Simulation summary

We ran SCAN on In4AuAgYb2 (Amm2, No. 38) (+3% uniaxial strain along [010]) and found that its mean density of states in a window of roughly ±0.2 eV centred on E_F is 0.310 states/eV per atom. When In2Se (Pnnm, No. 58) (at 4 GPa) is calculated with HLE17, the mean density of states in a window of roughly ±0.4 eV centred on E_F is 0.272 states/eV per atom. When BaNaP (F-43m, No. 216) is calculated with DFT-PBEsol, the optical transition energy (median) is 3.551 eV, the polycrystalline Poisson's ratio ν (Hill average) is 0.322, the polycrystalline longitudinal elastic wave velocity v_l is 3.773 km/s, the shear sound speed (polycrystalline) is 1.934 km/s and the Debye temperature from elastic constants is 203.4 K. We ran HSEsol on GaPd5P (P4/mmm, No. 123) and found that its computed bandgap is 0.00 eV. We ran MACE-MPA-0 (machine-learned potential) on NiCo3Ta2Si6 (R3m, No. 160) and found that its ΔE_f is -0.33 eV atom⁻¹. When rutile VO2 (P42/mnm, No. 136) is calculated with DFT-r2SCAN, the lattice parameter a is 4.544 Å, the c-axis lattice parameter is 2.837 Å, the crystallographic density D_x is 4.702 g/cm^3, the mean NN distance is 1.914 Å, the shortest V–neighbor distance in the first coordination shell is 1.914 Å and the longest center-to-vertex distance in the V coordination polyhedron is 1.929 Å. Measurements on it find a = 4.54 Å (rutile, X-ray diffraction) and a density of 4.65 g/cm³ (tetragonal, theoretical density). We ran DFT-r2SCAN on InY3Mg2 (P-3m1, No. 164) and found that its bulk modulus K is 51 GPa. When ScNbP2 (P4/mmm) is calculated with PET-OMAD-S (machine-learned potential), the ΔE_f is -1.14 eV atom⁻¹. We ran DFT-r2SCAN on NbYSe4 (C2/c, No. 15) and found that its mean atomic volume is 24.9 Å^3/atom. When PbBeMgGeAs4 (C2, No. 5) is calculated with DFT-PBEsol (remark: doubtful: the gap is so narrow that the bands may be crossed or inverted), the computed minimum vertical band gap is 0.098 eV. We ran DFT-r2SCAN on Zn2SbPO6 (Cmcm) (remark: doubtful) and found that its hole effective mass (harmonic mean over directions) is 1.441 m0. We ran TASK on HfCa2GeO6 (I4/m, No. 87) and found that its CBM effective mass is 0.56 m0. We ran DFT-r2SCAN on ordered BaSi0.25Ge0.75 (Cm, No. 8) (-0.8% uniaxial strain along [010]) and found that its longest center-to-vertex distance in the Ge coordination polyhedron is 2.647 Å and its mean lateral strain ε_lat is 0.140 %. We ran PET-MAD-S 1.6+D3(BJ) (machine-learned potential) on InKBr3 (R3, No. 146) and found that its bulk modulus K is 18 GPa. When Ag4TeSeS6 (P1, No. 1) is calculated with DFT-PBEsol, the strong-absorption edge at α = 10 × 10⁴ cm⁻¹ is 1.429 eV, the reflectivity at 589 nm is 37.72 %, the index of refraction n for 589 nm light is 3.666, the 589 nm extinction coefficient is 1.331, the index of refraction n for 193 nm light is 2.064 and the 193 nm extinction coefficient is 1.743. When Ca7Sb3O2 (I4/mmm, No. 139) is calculated with DFT-PBEsol (remark: without LO-TO splitting), the highest phonon wavenumber at q = 0 (without LO–TO splitting) is 333 1/cm. When AgCsO2 (Pmmm, No. 47) is calculated with DFT-r2SCAN (remark: doubtful), the hole effective mass (harmonic mean over directions) is 1.949 m0. We ran PET-OMat-S (machine-learned potential) on CdHgSeTe (Fmm2, No. 42) and found that its isotropic shear modulus μ (Hill approximation) is 13.88 GPa, its Hill-averaged Young's modulus is 37.05 GPa, its highest Gamma-point phonon wavenumber of the calculated cell is 164.2 1/cm, its total energy with respect to the P-4m2-ordered phase is -0.396 meV atom⁻¹, its polycrystalline Poisson's ratio ν (Hill average) is 0.335 and its polycrystalline longitudinal elastic wave velocity v_l is 2.942 km/s. We ran DFT-PBEsol on PtRuP (F-43m, No. 216) and found that its computed bandgap is 0.00 eV. We ran PBE0 on AlGa5P4Sb2 (Pmm2, No. 25) and found that its computed bandgap is 1.65 eV. When ZnGeAs2 (Fdd2, No. 43) (on the lattice of CdGeAs2) is calculated with DFT-PBEsol, the mean NN distance is 2.529 Å and the Zn-site bond length averaged over the 4 nearest neighbours is 2.540 Å. We ran PET-OMat-S (machine-learned potential) on In4HgSb4Se (R3m, No. 160) (remark: without LO-TO splitting) and found that its highest phonon wavenumber at q = 0 (without LO–TO splitting) is 190 1/cm. When Pt2TiS2Se4 (P3m1, No. 156) is calculated with HSE06+D3(BJ), the computed bandgap is 0.00 eV. We ran OFR2 on face-centered cubic Rh (+2% biaxial strain in the (110) plane) and found that its mean density of states in a window of roughly ±0.2 eV centred on E_F is 1.369 states/eV per atom, its Fermi velocity averaged over the Fermi surface is 5.833 10⁵ m/s, its E_strain is 19.29 meV atom⁻¹ and its avg. in-plane stress (+ = tension) is 11.34 GPa.